| formula | space group | theory | remark | effective mass of electrons [m_0] |
|---|---|---|---|---|
| V2GaInO8 | C2/m, monoclinic | HLE16 | - | 3.42 |
| AuLa2LiO2Te2 | P-4m2, tetragonal | HSE06 hybrid DFT | - | 2.38 |
| Ga2MgSe2STe | P1, triclinic | DFT (PBEsol) | - | 0.19 |
| Al4AsSb3 | Pmm2, orthorhombic | optB88-vdW | - | 0.11 |
| RbZnSb | P63/mmc | DFT (PBEsol) | - | 0.05 |
| InYS2 | R-3m, rhombohedral | SOGGA | doubtful | 0.67 |
| OsRbF6 | R-3m, rhombohedral | MS-B86bl | doubtful | 8.96 |
| Zn3S2Te | P6_3mc, hexagonal | r2SCAN meta-GGA | - | 0.17 |
| Al2In3P4As | Imm2, orthorhombic | r2SCAN meta-GGA | - | 0.16 |
| RhKTe2 | R-3m, rhombohedral | DFT (PBEsol) | - | 0.20 |
| Sr2AlNbO6 | I4/m | r2SCAN meta-GGA | doubtful | 0.95 |
| AgIn4LaS8 | R3m, rhombohedral | r2SCAN meta-GGA | - | 0.14 |
| LaLiS2 | R-3m, rhombohedral | r2SCAN meta-GGA | - | 0.56 |
| Cd3SbClI2 | Pm, monoclinic | DFT (PBEsol) | - | 0.14 |
| GaMg2KO4 | I-42m, tetragonal | optPBE-vdW | - | 0.35 |
| NaCaAsO4 | I-4 | DFT (PBEsol) | - | 0.53 |